ordered Mg₀.₅Zn₀.₅Te in R3m, rhombohedral, (112̄0) surface, d_slab = 8.8 Å
functional: PBEsol
ionization energy: 5.55 eV

alpha-As₂Te₃, atomically thin sheet, 2 monolayers
functional: r2SCAN
ionization energy: 4.83 eV